DFT results

| Formula | Case | Functional | Remark | Result |
|---|---|---|---|---|
| bare Cu(111) surface | ordered monolayer of the carboxylic acid C19H38O2 (R-COOH → RCOO* + ½ H2, R = octadecyl), coverage 4.55 molecules nm⁻², 1 per surface cell | rev-vdW-DF2 | not checked against measurements | reaction energy per molecule relative to the uncoated surface and gas-phase molecules (negative = favorable) -2.06 eV; ΔE$_{rxn}$ per unit area (vs uncoated surface + gas, negative if exothermic) -9.4 eV/nm²; bare-substrate work function 5.07 eV |
| bare α-Al2O3(0001) | ordered monolayer of the amine C4H11N (R-NH2 → RNH2*, R = butyl), 5.11 molecules per nm², 1 per cell | BEEF-vdW on rev-vdW-DF2 geometries | not checked against measurements | reaction energy per molecule relative to the uncoated surface and gas-phase molecules (negative = favorable) -1.41 eV |